Calculated properties

crystal & space group & system & functional & result \\
\hline
Rb2Zn3GeAs4 & C222 & +2% biaxial strain in the (001) plane & PBEsol & d$_{max}$ from Zn to its first coordination shell 2.936 angstrom; ε$_{⊥}$ (normal to the (001) plane) -1.625 % \\
intermetallic ZnAl & #8 & -1% (001) biaxial strain & PBE & d$_{max}$ from Zn to its first coordination shell 2.857 angstrom; ε$_{⊥}$ (normal to the (001) plane) 1.039 % \\
intermetallic MgNiZn & #74 & -0.75% uniaxial deformation along [100] & PBEsol & d$_{max}$ from Zn to its first coordination shell 2.445 angstrom; mean transverse normal strain 0.195 % \\
platinum zinc antimonide Pt$_{3}$Zn$_{3}$Sb$_{2}$ & #25 & at 8 GPa & PBEsol & d$_{max}$ from Zn to its first coordination shell 3.017 angstrom; ΔV/V$_{0}$ -5.795 % \\
ordered Mg$_{0.25}$Zn$_{0.75}$O & #38 & -2% uniaxial deformation along [010] & PBE & d$_{max}$ from Zn to its first coordination shell 2.047 angstrom; mean transverse normal strain 0.580 % \\
intermetallic Na$_{6}$ZnSn$_{2}$ & #12 & +3.6% (010) biaxial strain & PBEsol & d$_{max}$ from Zn to its first coordination shell 2.595 angstrom; ε$_{⊥}$ (normal to the (010) plane) -1.243 % \\
orthorhombic ZnGeN$_{2}$ & #33 & -1% (001) biaxial strain & PBE & d$_{max}$ from Zn to its first coordination shell 2.060 angstrom; ε$_{⊥}$ (normal to the (001) plane) 0.463 % \\
ordered Cd$_{0.25}$Zn$_{0.75}$O & #8 & +3.6% (001) biaxial strain & PBEsol & d$_{max}$ from Zn to its first coordination shell 2.041 angstrom; ε$_{⊥}$ (normal to the (001) plane) -4.739 % \\